First-principles data

r²SCAN predicts that Lu4CoGe8 (space group Pmm2) has a formation energy of -0.57 eV/atom.